DFT results

* alpha-PbO2-type stannic oxide: PBE+D3 (remark: doubtful: it includes the strain energy of another functional's geometry) E_f -1.5 eV per atom [measured: SnO2 (tetragonal, P42/mnm): formation enthalpy = -580.7 kJ/mol (298 K)]
* MgY2NiCu (Cmmm): DFT-PBE E_f -0.3 eV per atom
* Sn4S5TeSe2 (Pm): PBE+D3(BJ) E_f -0.4 eV per atom
* TiPtSiGe (Pmn21): DFT-PBEsol (remark: doubtful: it includes the strain energy of another functional's geometry) E_f -0.6 eV per atom
* Ta2NbCN2 (Amm2): PET-MAD-S 1.6 (machine-learned potential) E_f -1.0 eV per atom
* FePtPdNi intermetallic (Pmmm): PET-OMat-S (machine-learned potential) E_f -0.1 eV per atom
* Hf2PtCu intermetallic (P4/mmm): RPBE (remark: doubtful: it includes the strain energy of another functional's geometry) E_f -0.6 eV per atom
* Ta2W2Mo2As5P (Cm): DFT-PBE E_f -0.2 eV per atom